| Formula | Symmetry | Method | ⟨V$_{Bader}$⟩(Mg) [Å^3] | ⟨V$_{Bader}$⟩(Ag) [Å^3] | ⟨V$_{Bader}$⟩(Au) [Å^3] |
|---|---|---|---|---|---|
| Mg$_2$AgAu$_9$ | P4/mmm | DFT (r2SCAN) | 5.6 | 15.3 | 20.2 |